Calculated properties

PBE0-D3(BJ)//ωB97X-D3(BJ) predicts that the gas-phase ion-pair formation e⁻ + InMeEt → InMe⁺ + C2H5⁻ + e⁻ (remark: not checked against measurements) has a 0 K thermochemical threshold energy of 8.56 eV. r²SCAN-D4//ωB97X-D3(BJ) predicts that the gas-phase ion-pair formation e⁻ + HfMeF → HfMe⁺ + F⁻ + e⁻ (remark: not checked against measurements; the spin-orbit correction may lower a closed shell slightly too much) has a 0 K thermochemical threshold energy of 9.96 eV.